Computed values

Within r²SCAN, non-crystalline Co0.83Cr0.05B0.12 (remark: a learned potential made the glass; some cells are partly ordered) is found to have a constant-volume specific heat (harmonic approximation, 100 K) of 0.231 J/(g K), a constant-volume specific heat (harmonic approximation, 150 K) of 0.320 J/(g K), a constant-volume specific heat (harmonic approximation, 200 K) of 0.371 J/(g K), a constant-volume specific heat (harmonic approximation, 250 K) of 0.401 J/(g K), a constant-volume specific heat (harmonic approximation, 300 K) of 0.419 J/(g K) and a constant-volume specific heat (harmonic approximation, 400 K) of 0.441 J/(g K).